Relaxed structures from a DFT study of W on Hf's site next to interstitial O in HfZrO4 (Pc); polar orthorhombic phase, Hf and Zr in alternate (001) planes

They can include metastable forms, forms that only their symmetry keeps from distorting, and reference structures, such as a clean host or a free molecule. Many lattices were held, and may come from another functional. Learned potentials proposed many of the starting structures, and made any amorphous part.

A supercell with the defect (23 Hf, 97 O, 1 W and 24 Zr atoms, charge +1, net moment 1 μB), relaxed in HSE06:
145
Lattice="-5.2731 -10.1022 5.0861 -5.25 5.0511 -10.1482 5.2808 -5.0511 -10.1641" pbc="T T T"
Zr -0.148 -1.225 -17.75
O -1.384 0.167 -16.475
O -1.584 -5.033 -16.401
O -0.721 -2.255 -15.97
Hf 0.237 -3.848 -15.189
Hf -2.436 -1.164 -15.215
O -3.141 -8.093 -14.972
W -2.262 -6.398 -15.041
O -3.631 -5.341 -14.227
O -1.113 -4.989 -13.994
O -3.813 -0.191 -13.951
O -1.173 0.184 -13.955
O -4.505 -2.928 -13.413
O 0.726 -2.879 -13.416
O -1.881 -2.211 -13.441
O -1.854 -7.155 -13.29
O -4.697 -8.058 -13.164
Zr -2.83 -8.97 -12.694
Zr -2.737 -3.871 -12.708
Zr 2.533 -3.856 -12.68
Zr -0.133 -1.163 -12.675
Zr -2.786 1.2 -12.677
Zr -5.475 -6.298 -12.613
Zr -0.014 -6.256 -12.613
O -4.022 -5.234 -11.519
O -4.015 -10.314 -11.392
O -1.408 -9.916 -11.42
O 1.263 -5.206 -11.38
O -1.366 -4.856 -11.435
O 3.864 -4.875 -11.387
O -4.033 -0.168 -11.396
O -1.425 0.201 -11.403
O -3.327 -7.918 -10.861
O -0.68 -7.24 -10.855
O -3.324 -2.867 -10.9
O 1.938 -2.834 -10.889
O -5.961 -2.216 -10.943
O -0.709 -2.178 -10.875
O -3.375 2.259 -10.891
O -5.995 -7.237 -10.804
Hf 0.205 -8.943 -10.15
Hf -2.42 -6.238 -10.175
Hf -5.067 -3.874 -10.182
Hf -2.419 -11.267 -10.129
Hf -5.061 -8.937 -10.149
Hf 2.806 -6.25 -10.131
Hf 0.194 -3.844 -10.148
Hf -2.442 -1.174 -10.149
Hf -5.076 1.186 -10.131
O -3.826 -5.221 -8.95
O -3.814 -10.283 -8.876
O -1.158 -9.928 -8.883
O 1.434 -5.205 -8.887
O -6.457 -4.873 -8.905
O -1.194 -4.858 -8.911
O 4.035 -4.891 -8.87
O -3.824 -0.193 -8.872
O -1.191 0.185 -8.886
O -6.434 0.184 -8.84
O 0.753 -7.847 -8.454
O -7.067 -2.243 -8.486
O -4.565 -7.92 -8.355
O -1.926 -7.22 -8.369
O 3.343 -7.234 -8.354
O -4.546 -2.858 -8.361
O 0.705 -2.855 -8.356
O -1.921 -2.18 -8.361
O -1.895 -12.288 -8.34
O -7.206 -7.21 -8.317
O -4.56 2.144 -8.319
Zr -0.146 -6.22 -7.656
Zr -8.015 -3.855 -7.718
Zr -0.1 -11.308 -7.576
Zr -2.78 -8.915 -7.601
Zr 2.432 -8.909 -7.571
Zr -5.416 -6.244 -7.633
Zr -2.778 -3.867 -7.639
Zr 2.46 -3.884 -7.589
Zr -5.403 -1.171 -7.627
Zr -0.159 -1.179 -7.612
Zr -2.784 1.199 -7.6
O 0.896 -9.885 -6.569
O -8.48 -1.975 -6.463
O -4.024 -5.246 -6.371
O -4.099 -10.259 -6.319
O -1.542 -9.962 -6.307
O 1.206 -5.222 -6.334
O -9.295 -5.049 -6.319
O -6.663 -4.782 -6.347
O -1.413 -4.85 -6.346
O -4.107 -0.165 -6.314
O -1.439 0.166 -6.326
O -0.753 -7.24 -5.872
O -3.376 -7.887 -5.809
O 1.902 -7.841 -5.779
O -5.997 -7.202 -5.799
O 1.905 -2.867 -5.788
O -3.375 -2.848 -5.817
O -0.726 -2.2 -5.804
O -3.338 2.195 -5.772
O -0.625 -12.306 -5.739
O -5.964 -2.17 -5.613
Hf -5.101 -8.897 -5.066
Hf 0.102 -8.854 -5.084
Hf -7.716 -6.181 -5.081
Hf -2.448 -6.225 -5.106
Hf -5.032 -3.948 -5.061
Hf 0.166 -3.871 -5.07
Hf -2.443 -1.196 -5.055
Hf 0.109 -14.012 -4.957
Hf -2.474 -11.275 -5.043
O -3.819 -10.258 -3.81
O -1.142 -9.968 -3.795
O -9.155 -5.331 -3.772
O -3.83 -5.242 -3.838
O -6.475 -4.87 -3.805
O -1.195 -4.891 -3.815
O -3.776 -0.176 -3.78
O -1.166 0.171 -3.797
O -4.554 -7.91 -3.271
O -1.88 -7.271 -3.344
O -7.202 -7.236 -3.296
O -4.54 -2.89 -3.284
O 0.695 -2.862 -3.272
O -1.904 -2.185 -3.272
O -1.969 -12.294 -3.247
Zr -2.78 -8.908 -2.533
Zr -0.133 -6.252 -2.543
Zr -5.436 -6.244 -2.525
Zr -2.772 -3.876 -2.54
Zr -0.14 -1.168 -2.501
O -4.06 -10.287 -1.255
O -4.041 -5.233 -1.283
O -1.398 -4.868 -1.25
O -1.431 -9.938 -1.25
O -3.353 -7.9 -0.754
O -3.358 -2.836 -0.785
O -6.003 -7.259 -0.746
O -0.717 -2.177 -0.698
Hf -2.485 -11.29 0.013
Hf -5.102 -8.926 -0.009
Hf -2.446 -6.228 -0.016
O -3.791 -5.235 1.232
O -3.831 -10.29 1.269
O -4.538 -7.925 1.719
